Compound, Case, Functional, Remark, Result
the aqueous cleavage of the Si-O bond of Si(OH)F2-OSiH3 (a cluster model of SiO2) by HF, "4 further explicit waters, etchant at 1 mol/L, an alternative to the lowest path found, associative path", LC-ωPBE-D3(BJ)/SMD//B3LYP-D4, this method missed its lab check, Gibbs energy of activation at 25 °C taken as the largest increase from the reactants or any preceding minimum 44.1 kJ mol⁻¹
F⁻ attack on a SiF3-OSiH3 cluster representing SiO2 with Si–O bond rupture in aqueous medium, "2 added explicit waters, c(etchant) = 1 mol/L, along the associative path", DLPNO-CCSD(T)/CBS//B3LYP-D4 plus ωB97M-V/SMD solvation, this method missed its lab check, Gibbs energy of activation at 25 °C taken as the largest increase from the reactants or any preceding minimum 62.2 kJ mol⁻¹; common logarithm of the transition-state theory (TST) rate per bond per second in 1 molar etchant at 25 °C 1.9